First-principles data

Zn₂SnO₄ (P₄₁₂₂) with Sb at 1.5×10²¹ cm⁻³ on 6.25% of Zn sites (r2SCAN cell dimensions of the dopant-free crystal, periodic neutral dopants on 4-coordinate sites with O ligands, local point group 2, spin-orbit effects excluded) was studied in TASK on r²SCAN geometries (remark: not checked against measurements), where its E_F − E_C (rigid-band approximation, undoped host at the same electron concentration) equals 1.286 eV and its rigid-band density of states at the Fermi level of the undoped host at the same electron concentration equals 2.3e+21 per eV per cm³.
Within r²SCAN+rVV10//rev-vdW-DF2, the reaction Ir(MeCp)(cod)* + O* → Ir(cyclo[CCH2CH2CHCHCH2CH2CH])(MeCp)* + OH* on Ir(111) precovered with 5.0 O per nm² (1.61 nm² cell, cod: 1,5-cyclooctadiene) (remark: the same calculation in rev-vdW-DF2 missed its lab check on clean surfaces' barriers) is found to have an E_act vs. separately adsorbed reactants of 1.02 eV.
Within r²SCAN, a Ga atom (bonded to 5 O; to 4 O without the defect; 2.48 Å from the defect) at interstitial H (charge -1; as a hydroxyl; nearest metals Ga at 2.4 Å, Ga at 2.5 Å, In at 2.6 Å, Ga at 3.0 Å and Ga at 3.1 Å) in amorphous indium gallium oxide with an atomic In:Ga ratio of 1:5 (remark: not checked against measurements; a learned potential made the glass; metals trap two of the electrons, and in HSE06 such forms are almost never as stable as charge +1; without the cell's charged background, about 0.2 eV higher per unit of positive charge; with the core hole its sign may differ) is found to have a ΔE_B(Ga 1s, initial state) with respect to the pristine-film Ga average of 0.17 eV and an initial-state gallium 1s core-electron binding energy minus that of the same atom without the defect of -0.39 eV.
Within rev-vdW-DF2, Ti(N(CH₃)₂)4(g) + 6 SiH₂Cl₂(g) → TiSi₂(s) + 4 SiHCl₃↑ + 4 CH₃NCH₂↑ + 6 H₂↑ (remark: this method missed its lab check, putting depositions too far uphill) is found to have a ΔE_el for the reaction of 4.41 eV, a Gibbs reaction energy at 200 °C, all gases at 1 bar each of -0.47 eV, a Gibbs reaction energy at 300 °C, all gases at 1 bar each of -1.31 eV and a Gibbs reaction energy at 400 °C, all gases at 1 bar each of -2.17 eV.
an As vacancy near the interface of HfO2 on GaAs(110) (7.1 Å into the GaAs from interface 1, the upper (110) face of GaAs against HfO2, at a site bonded to 4 Ga) was studied in HSE06 (remark: one site in one model; the defect moves or rebonds away from this site; this method missed its lab check), where its Fermi-contact term A_iso for Ga-69, atom of highest spin density, q = -2 equals 679.7 MHz.
The reaction In-O + H2S → In-SH + H-O of one molecule with one In-O bond in amorphous InGaZnO4 (lowest found in a search over such bonds) was studied in rev-vdW-DF2 on r²SCAN+rVV10 geometries (remark: the same calculation in r2SCAN+rVV10 missed its lab check on reaction energies; a learned potential made the glass; the search is unsure in glasses with a metal; the attacked bond doesn't fully break), where its ΔE_r with respect to the isolated gas molecule and the empty glass host (exothermic if < 0) equals -0.05 eV.
aqueous Ga-P scission with HBr as the etching species (GaCl₂(H₂O)-PH₂ cluster for GaP) (reactants plus 3 explicit H2O, preformed etchant complex conc. 1 M, incoming group attaches to the metal first) was studied in ωB97M-V/SMD//B3LYP-D4 (remark: this method missed its lab check; includes the metal's uptake of water; the metal may hold too few waters), where its electronic energy of the first intermediate relative to the separated reactants (with the bond whole and no new group other than water on the metal) equals -63.3 kJ/mol.
Within PBEsol on HSE06 geometries, an oxygen divacancy in θ-Al₂O₃ (charge +1, spin 1/2, on the O site with 3 Al at a mean 1.83 Å and the O site with 3 Al at a mean 1.79 Å, about C1 symmetry, nucleus: Al with 5 O at 1.84 to 1.98 Å, 3.32 Å from the atom with the most spin) (remark: this charge is never the stable one) is found to have a ²⁷Al quadrupolar coupling constant of 8.26 MHz and an integrated spin magnetization in the atom's Voronoi volume of 0.130 electrons.
Within HSE06, Ga on In's site next to Zn on In's site in bixbyite In2O3 in Ia-3 (charge 0, spin 1/2, on the In site with 6 O at a mean 2.18 Å and the In site with 6 O at a mean 2.19 Å, about C1 symmetry, nucleus: O with 1 Ga at 1.97 Å and 2 In at 2.20 to 2.23 Å, 2.74 Å from the atom with the most spin) (remark: a lower, rearranged state exists) is found to have a ¹⁷O hyperfine coupling (A_xx + A_yy + A_zz)/3 of -8.01 MHz, an A_dip(¹⁷O) (A∥ = A_iso + 2A_dip) of -9.27 MHz, an electric quadrupole interaction constant eQV_zz/h of O-17 of -2.55 MHz, a η_Q of 0.80, an integrated spin magnetization in the atom's Voronoi volume of 0.052 electrons and a net s-electron spin within the atom's projector augmented-wave sphere of 0.001 electrons.
Within r²SCAN+rVV10, the band of the N-C stretch of CH3 bonded to N (mixed with the C-C stretch of CH3 bonded to C; 3 modes per cell) at the reacting site after the step Si-H* + Hf(NEtMe)4 → Si-Hf(NEtMe)3* + HNEtMe on hydrogen-terminated silicon (111) with one hydrogen atom on every surface atom (A_cell = 1.2 nm²) (remark: the product may have lower forms) is found to have a proportion of the band due to the named motion of 44 %.
Within RPBE//r²SCAN+rVV10, the reaction C2H5* → C2H5(g) (desorption of a radical) at a surface Ga atom on otherwise bare GaAs(001)-c(4×4)α surface (a neighbouring As bears nothing, the dimer is the middle one of its block, 1.28 nm² cell) (remark: not checked against measurements) is found to have a ΔE_des of 1.33 eV.
Within r²SCAN ΔSCF on r²SCAN+rVV10 geometries, a surface Si atom (bonded to 3 N, and to Cl of the adsorbate; 0.4 Å above the adsorbate-free surface's top heavy atom; Si-N 1.68 to 1.76 Å, Si-adsorbate Cl 2.05 Å) beside reacted SiCl4 (split into Cl2Si (on N) and 2 × Cl (on Si)) on bare β-Si3N4(10-10) (coverage 0.76 per nm²) (remark: its lab check passed, but had no case like this; other products may be lower) is found to have an E_B(Si 2p3/2) (adsorbate-free surface E_vac = 0, calibrated to one experimental line) of 108.30 eV, an E_B(Si 2p3/2) − E_B(substrate Si 2p3/2) of 0.91 eV, an initial-state part of BE(Si 2p3/2) − BE(substrate Si 2p3/2) of 0.84 eV and a final-state (screening) contribution to the Si 2p3/2 binding energy shift from the substrate line of 0.07 eV.
Within r²SCAN, an In atom (neighbours O at 2.10, 2.13, 2.14 and 2.34 Å; H at 1.77 Å; nearest metal Zn at 2.93 Å; 1.77 Å from the defect) at an O vacancy holding one H (charge -1; as H on metal; the missing O was bonded to 2 In, 1 Ga and 1 Zn; nearest metals Ga at 1.6 Å, In at 2.1 Å, In at 2.2 Å, Zn at 2.9 Å and Zn at 3.0 Å) in a-InGaZnO (In:Ga:Zn = 3:2:1) (remark: such values missed their lab check, which had only other elements; a learned potential made the glass; it may ionize in a larger cell; metals trap two of the electrons, and in HSE06 such forms are almost never as stable as charge +1; the sign means little, as η is near 1) is found to have a C_Q(¹¹⁵In) of 377 MHz and an asymmetry parameter η of the electric field gradient tensor of 0.99.
gaseous NbPhF4⁻ (doublet, anion of: tetrafluoro(phenyl)niobium) was studied in ωB97X-D3(BJ), where its zero-point vibrational energy (ZPVE) equals 2.677 eV.
N on O's site next to Na on Zn's site in wurtzite ZnO in P63mc (charge +4, C1 symmetry, atom: the defect's N, with 2 O, 1 Zn and 1 Na as neighbours) was studied in r²SCAN (remark: further local modes may be missing), where its on-site force constant along the stiffest axis (all other atoms fixed) equals 58.7 eV/Å², its intermediate principal value of the onsite force-constant tensor Φ_ii (all other atoms clamped) equals 52.4 eV/Å² and its minimum principal value of the onsite force-constant tensor Φ_ii (all other atoms clamped) equals 4.68 eV/Å².
Within r²SCAN+rVV10, hydroxylated MgO(111), with 13.1 bridging OH per nm², after adsorbing 6.6 HCl per nm² (0.92 nm² cell) (remark: a rebuilt layer, which a real surface needn't reach; from a provisional projection) is found to have a mean ICOHP in the starting surface of the magnesium–oxygen back bonds that remain intact, surface Mg subsequently bonded to 1 added Cl of -1.42 eV and a back-bond strength as mean ICOHP after modification, intact Mg–O bonds of surface Mg bonded to 1 added Cl of -1.38 eV.